crystal & symmetry & theory & remark & result & experiment \\
\hline
orthorhombic intermetallic TiPd2Pt5 & Pbam, #55 & r²SCAN & - & real part of the dielectric constant at a wavelength of 633 nm -18; imaginary part of the relative permittivity at 633 nm 36 & - \\
orthorhombic intermetallic MgIrAl2 & Cmcm, #63 & r²SCAN & - & 5d-projected electron count per Ir site in the occupied bands 8.4; occupied Ir 5d band center relative to the Fermi level -3.09 eV; 3p-projected electron count per Al site in the occupied bands 2.4; occupied Al 3p band center relative to the Fermi level -3.61 eV & - \\
tetragonal lanthanum yttrium iridium silicide (LaYIr4Si4) & P4/mmm, #123 & r²SCAN & - & mean La Bader volume 19.7 Å3; mean Y Bader volume 14.4 Å3; mean Ir Bader volume 21.6 Å3; mean Si Bader volume 12.4 Å3 & - \\
Sc4As3Te & P63/mmc & r²SCAN & - & Bader partial charge averaged over Sc sites 1.64 e; Bader partial charge averaged over As sites -1.76 e; Bader partial charge averaged over Te sites -1.30 e & - \\
MnSO3·3H2O & P21/c & r2SCAN+U+rVV10 & - & largest sphere-integrated spin magnetisation 4.26 μB; relative energy of the lowest-lying non-altermagnetic spin structure (lowest altermagnet taken as zero) -0.4 meV per magnetic atom & - \\
cubic cesium chromium fluoride (Cs2CrF6) & Fm-3m, #225 & r2SCAN+U & - & incompressibility 18 GPa & - \\
monoclinic platinum phosphide (Pt3P2) & C2/c, #15 & r²SCAN & - & real part of the dielectric constant at a wavelength of 633 nm 2.9; imaginary part of the relative permittivity at 633 nm 23 & - \\
trigonal Gd6MgSi2S14 & P3, #143 & r2SCAN shifted to the HSE06 gap & - & no(589 nm) 2.66; nc(589 nm) 2.65 & - \\
HgMnBr3 & C2/m & r2SCAN+U+rVV10 & - & energy above the convex hull 25 meV atom⁻¹; density ρ 5.92 g/cm3; formation energy E_f calculated with spin–orbit coupling (SOC) -0.921 eV per atom & - \\
orthorhombic calcium gallium germanide (CaGaGe) & Pnma, #62 & r²SCAN & - & absolute value of the nuclear quadrupole coupling constant of gallium 15.8 MHz; highest nuclear quadrupole resonance frequency of gallium 8.68 MHz; zz component of the Ge electric-field-gradient tensor in its principal axis system 8.16 ×10²¹ V/m²; Ge-site field-gradient asymmetry parameter 0.34; absolute value of the nuclear quadrupole coupling constant of germanium 38.7 MHz; highest nuclear quadrupole resonance frequency of germanium 6.38 MHz & - \\
monoclinic intermetallic TaV3Ga2 & C2/m, #12 & r²SCAN & - & tantalum 5d density of states at the Fermi energy per eV per tantalum atom 0.45; vanadium 3d density of states at the Fermi energy per eV per vanadium atom 0.75; gallium 4s density of states at the Fermi energy per eV per gallium atom 0.009; gallium 4p density of states at the Fermi energy per eV per gallium atom 0.086 & - \\
trigonal TiVCAs & P-3m1, #164 & r²SCAN & - & imaginary part of the dielectric constant due to interband transitions at 3 eV 13; imaginary part of the dielectric constant due to interband transitions at 5 eV 13 & - \\
cubic zinc manganese sulfide (Zn3MnS4) & P-43m, #215 & r²SCAN & - & antiferromagnetic ordering temperature 11 K; mean-field ordering temperature 21 K; Curie–Weiss θ -63 K; magnon bandwidth 3.9 meV; maximum magnon velocity 3.1 km s⁻¹; magnon velocity (minimum) 1.0 km s⁻¹ & - \\
smirnite (Bi2O2(TeO3)) & - & r2SCAN+rVV10 shifted to the HSE06 gap & - & index of refraction for a-polarized light (589 nm) 2.32; nb(589 nm) 2.32; nc(589 nm) 2.38 & refractive index 2.35 (smirnite, at 589 nm, least principal value), refractive index 2.46 (smirnite, at 589 nm, greatest principal value) \\
InSnSb & R3m & r2SCAN+rVV10 & - & incompressibility 40 GPa & - \\
Ra2NiTe3O12 & R-3m & r2SCAN+U & - & valence-band hole effective mass within the ab plane 4.5 mₑ; effective mass of holes in the c direction 2.9 mₑ & - \\
orthorhombic yttrium hafnium phosphide (Y3HfP4) & Cmmm, #65 & r²SCAN & metallic, and in good metals electrons carry most of the heat & B/G 1.41; longitudinal sound velocity vL 6.06 km s⁻¹; S-wave velocity VS 3.66 km s⁻¹; average acoustic velocity 4.04 km s⁻¹; Debye temperature 434 K; minimum phonon thermal conductivity 0.97 W m-1 K-1 & - \\
tetragonal intermetallic Sc4Pd3Al & P4/mmm, #123 & r²SCAN & - & unscreened Drude plasma frequency ħω_p 5.11 eV; smallest eigenvalue of the unscreened plasma frequency tensor 4.32 eV; energy of the lowest-lying plasmon 11.65 eV; plasmonic quality factor −ε1/ε2 at 633 nm 0.39; fraction of incident sunlight absorbed by an opaque specimen 41 %; T_lum (film thickness 10 nm) 41 % & - \\
tetragonal strontium cobalt boride (SrCo4B4) & P4_2/n, #86 & r²SCAN & - & zz component of the Sr electric-field-gradient tensor in its principal axis system 12.4 ×10²¹ V/m²; Sr-site field-gradient asymmetry parameter 0.00; absolute value of the nuclear quadrupole coupling constant of strontium 91.6 MHz; highest nuclear quadrupole resonance frequency of strontium 15.3 MHz; zz component of the Co electric-field-gradient tensor in its principal axis system 1.35 ×10²¹ V/m²; Co-site field-gradient asymmetry parameter 0.48 & - \\
rhombohedral Sr2SI2 & R-3m, #166 & r2SCAN+rVV10 & - & valence-band hole effective mass within the ab plane 1.5 mₑ; effective mass of holes in the c direction 1.1 mₑ & - \\
monoclinic Ag7Te2Se2 & Cm, #8 & r²SCAN & - & density ρ 7.31 g/cm3 & - \\
MgFeSnF6 & C2 & r2SCAN+U & - & electron effective mass along a direction 23° from [101] 0.63 mₑ; electron effective mass along a direction 20° from [10−1] 0.73 mₑ; b-axis electron effective mass 0.74 mₑ & - \\
monoclinic samarium tantalum oxide (SmTaO4) & C2/c, #15 & HSE & 4f levels left out & calculated band gap Eg 5.71 eV & optical gap 3.68 eV (diffuse reflectance) \\
tetragonal strontium magnesium indium germanide (Sr2Mg4InGe3) & P-4m2, #115 & r²SCAN & - & mean Sr Bader volume 21.3 Å3; mean Mg Bader volume 7.7 Å3; mean In Bader volume 37.7 Å3; mean Ge Bader volume 44.0 Å3 & - \\